Calculations on trigonal GaAlNP (P3m1, trigonal) with PET-OMat-S (machine-learned potential) yield an incompressibility of 100 GPa.

With optB86b-vdW, we obtain for orthorhombic TaTi3Si4 (Pmmm, orthorhombic) a density of states within about 0.2 eV of the Fermi energy of 0.605 states/eV per atom.

With SevenNet-l3i5+D3(BJ) (machine-learned potential), we obtain for Zn2HfPbO6 (R3) (remark: without LO-TO splitting) a highest-frequency Γ mode without LO–TO splitting of 676 1/cm.

With PBE+D4, we obtain for t-Te (ε_biax = -2% in the (0001) plane) (remark: doubtful: the gap is so narrow that the bands may be crossed or inverted) a calculated Eg^dir of 0.056 eV. Measurements on unstrained Te (P3121) find a band gap of 0.33 eV (0 K).

With PBE, we obtain for cubic InAlO3 (Pm-3m, cubic) an atomic volume of 10 A^3/atom.

Calculations on monoclinic ZnCd2Hg3S3Te3 (Cm, monoclinic) with r²SCAN+rVV10 yield a formation energy from the elements of -0.4 eV atom⁻¹.

With SevenNet-0 (machine-learned potential), we obtain for K6O2BrI (P4/mmm) (remark: without LO-TO splitting) a highest-frequency Γ mode without LO–TO splitting of 300 1/cm.

Calculations on trigonal ordered Sn0.25Ge0.125Si0.625 (P3m1, trigonal) with PBEsol yield an atomic volume of 24 A^3/atom.